Within DFT-r2SCAN, Au6CaSi2 (P4/mmm, #123) is found to have a shear modulus of 22 GPa and a Young's modulus of 63 GPa.

Within the Boltzmann equation for a metal (r2SCAN, scaled by Ziman's formula, with PBEsol's spin-orbit correction), AsPt3Tl (P4mm, #99) is found to have a phonon-limited resistivity at 77 K by Ziman's formula in r2SCAN, with any correction for spin-orbit coupling of 4.80 μΩ cm.

Mo4Ti (R-3m, #166) was studied in DFT-r2SCAN, where its phonon-limited resistivity at 300 K along the best direction in r2SCAN, with any correction for spin-orbit coupling equals 6.72 μΩ cm.

In5S6Tl (P21/m, #11) was studied in strained cells' levels (r2SCAN, without spin-orbit coupling), where its electrons' deformation potential equals 1.6 eV.

GaLaSn (Cmcm, #63) was studied in r2SCAN+rVV10, where its density equals 6.43 g/cm³, its energy above competing phases equals 282 meV/atom, its cohesive energy equals 4.10 eV/atom and its states at Fermi level equals 0.93 per eV per atom.

Within DFT-r2SCAN, chalcopyrite ZnGeSb2 (I-42d) is found to have a density of 5.57 g/cm³, an energy above competing phases of 17 meV/atom and a cohesive energy of 2.67 eV/atom.

FeNi5 (Cmmm) was studied in DFT-r2SCAN, where its bulk modulus equals 213 GPa.

Within DFT-r2SCAN, GeNiS (Pca21, #29) is found to have a net moment of 0.00 μB/atom.